Calculations on Mg2FePt9 in P4/mmm with DFT-r2SCAN yield a bulk modulus of 218 GPa.
With DFT-r2SCAN, we obtain for Ba2MgGa4Ge3 in P-4m2 a bulk modulus of 50 GPa.